Calculated properties

2H-WSe2, defect pair of Ta incorporated on the W sublattice and O incorporated on the Se sublattice (TaW–OSe), 2H polytype, experimental lattice constants, charge state -1; r²SCAN (remark: such values missed their lab check, which had only other elements); initial-state Se 3d core-level shift (CLS) in binding energy vs. pristine bulk, mean over 2 atoms 4.2 Å from the defect centre: -0.35 eV; initial-state W 4f core-level shift (CLS) in binding energy vs. pristine bulk, mean over 2 atoms 4.2 Å from the defect centre: -0.44 eV